{"formula": "L12 Fe₃Pt", "sg": "#221", "case": "(1 1 1) surface plane, film thickness 10.6 Å", "xc": "DFT-PBEsol", "magnetization M [Bohr magnetons per atom]": 2.12}
{"formula": "L10-ordered MnGa", "case": "(1 1 0) surface plane, film thickness 15.3 Å", "xc": "DFT-r2SCAN", "magnetization M [Bohr magnetons per atom]": 1.55}
{"formula": "CrPtTe4", "sg": "P-3m1", "case": "(10-10) surface, 6.9 Å film", "xc": "DFT-PBEsol", "magnetization M [Bohr magnetons per atom]": 0.48}
{"formula": "bcc Fe", "case": "(0 0 1) surface plane, film thickness 9.8 Å", "xc": "DFT-PBE", "magnetization M [Bohr magnetons per atom]": 2.49}
{"formula": "CuAl2-type CrSb2", "sg": "I4/mcm", "case": "(101) surface, 6.5 Å film", "xc": "DFT-r2SCAN", "magnetization M [Bohr magnetons per atom]": 1.10}
{"formula": "VNbO₄", "sg": "#119", "xc": "DFT-PBE", "magnetization M [Bohr magnetons per atom]": 0.31}
{"formula": "WNbV₂O₈", "sg": "#47", "xc": "DFT-PBEsol", "magnetization M [Bohr magnetons per atom]": 0.30}
{"formula": "CoPd", "sg": "#187", "case": "(11-20) surface plane, film thickness 6.6 Å", "xc": "DFT-PBE", "magnetization M [Bohr magnetons per atom]": 1.11}